Simulation summary

formula, space group, theory, result
ordered Sr0.5Ca0.5Si, "Pmc21, No. 26", DFT (r2SCAN), second-order elastic constant C44 31.9 GPa; second-order elastic constant C55 46.7 GPa; second-order elastic constant C66 37.7 GPa
Al3Sn(BO3)4, R32, DFT (r2SCAN), second-order elastic constant C11 436 GPa; second-order elastic constant C12 181 GPa; second-order elastic constant C13 94.9 GPa; second-order elastic constant C33 265 GPa; second-order elastic constant C44 77.6 GPa; second-order elastic constant C14 16.9 GPa
LaMgAgGe2, "I-4m2, No. 119", DFT (r2SCAN), second-order elastic constant C11 137 GPa; second-order elastic constant C12 38.5 GPa; second-order elastic constant C13 52.8 GPa; second-order elastic constant C33 103 GPa; second-order elastic constant C44 26.0 GPa; second-order elastic constant C66 36.8 GPa
monoclinic bismuth chromite, -, r²SCAN+U, second-order elastic constant C46 9.2 GPa